{"formula": "sphalerite-type CdTe", "case": "Mo interstitial", "xc": "r2SCAN+rVV10", "Q_Bader(Mo), q = +3 [e]": 0.96, "Q_Bader(Mo), q = +2 [e]": 0.80, "Q_Bader(Mo), q = +1 [e]": 0.52}